First-principles data

FeNiP (P4/nmm) by PBEsol → DOS near EF (about ±0.2 eV) 1.030 states/eV per atom, near-EF spin polarization -67.72 %, c11 313.1 GPa, c12 143.3 GPa, c13 192.1 GPa, c33 350.5 GPa
Hf4RuCo (I422) by SOGGA → DOS near EF (about ±0.2 eV) 0.916 states/eV per atom
Ta6Cd3Ag (Amm2) by LDA → DOS near EF (about ±0.2 eV) 0.513 states/eV per atom
MoNi4 (I4/m), -1.5% biaxial strain in the (001) plane by HSE06 → DOS near EF (about ±0.2 eV) 0.648 states/eV per atom, total energy per atom referenced to zero strain 4.225 meV/atom, mean biaxial stress (tension positive) -4.067 GPa
PdPtNi2GeSi (P4mm), -0.8% strain applied along the [110] axis by HSE06 → DOS near EF (about ±0.2 eV) 0.115 states/eV per atom, total energy per atom referenced to zero strain 0.666 meV/atom, uniaxial stress (tension positive) -2.078 GPa
Ti2Ta3 (C2/m) by OFR2 → DOS near EF (about ±0.2 eV) 1.568 states/eV per atom
SrCa2CuN (P4/mmm) by MN12-L → DOS near EF (about ±0.2 eV) 0.607 states/eV per atom
MnP-type palladium monosilicide (Pnma), under biaxial strain of -3% in the (001) plane by TM → DOS near EF (about ±0.2 eV) 0.308 states/eV per atom, total energy per atom referenced to zero strain 18.40 meV/atom, mean biaxial stress (tension positive) -6.908 GPa
Ti6RhNi (Pm-3) by LDA → DOS near EF (about ±0.2 eV) 1.265 states/eV per atom
Ti2W2C3 (C2/m) by HSE06 → DOS near EF (about ±0.2 eV) 0.263 states/eV per atom
ordered SrNiRuSi1.5Ge0.5 (C2) by r2SCAN → DOS near EF (about ±0.2 eV) 0.347 states/eV per atom
VPt4 (I4/m) by r²SCAN+SOC → DOS near EF (about ±0.2 eV) 1.052 states/eV per atom